- Ca$_2$MgSi$_3$N$_6$ [P1], wavelength: 1064: crystal optics for second-harmonic generation (PBE's bands, shifted to HSE06's gap) birefringence value (Δn) at λ = 1064 nm 0.034, min. phase-matched λ$_{2ω}$ 635 nm
- RbSn(CO$_3$)F [P3m1], wavelength: 1064: crystal optics for second-harmonic generation (PBE's bands, shifted to HSE06's gap) birefringence value (Δn) at λ = 1064 nm 0.240, min. phase-matched λ$_{2ω}$ 310 nm
- Li$_5$Ti$_3$Ge$_2$B$_5$O$_{20}$ [C2], wavelength: 1064: crystal optics for second-harmonic generation (r2SCAN's bands, shifted to HSE06's gap) birefringence value (Δn) at λ = 1064 nm 0.005
- ferroelectric lithium metaniobate, wavelength: 1064: crystal optics for second-harmonic generation (r2SCAN's bands, shifted to HSE06's gap) birefringence value (Δn) at λ = 1064 nm 0.049, min. phase-matched λ$_{2ω}$ 590 nm; vs measured: size of the birefringence = 0.09 (single crystal, at 589 nm)